## SnSi3Ge4 (P-4m2)
HSE03 results
remark: doubtful: it includes the strain energy of another functional's geometry
energy relative to the ordered I212121 structure: 7.166 meV per atom